Simulation summary

* Hf$_{6}$Fe$_{5}$Co(001) in Immm, no. 71, 6.6-Å-thick slab: PBEsol average DOS within approximately ±0.2 eV of the Fermi level 1.180 states/eV per atom, spin polarisation in the vicinity of the Fermi level -38.66 %, largest local spin magnetic moment μ$_{spin}$ 0.907 μ_B
* CaRhIrSn$_{2}$(100) in P4/nmm, no. 129, 6.6-Å-thick slab: r²SCAN average DOS within approximately ±0.2 eV of the Fermi level 0.448 states/eV per atom
* YbNi$_{2}$P$_{2}$ in I4/mmm, no. 139: MS-PBEl average DOS within approximately ±0.2 eV of the Fermi level 0.420 states/eV per atom
* Ag$_{6}$Al(0001) in R$\bar{3}$, no. 148, 4.7-Å-thick slab: HISS (remark: doubtful) average DOS within approximately ±0.2 eV of the Fermi level 0.229 states/eV per atom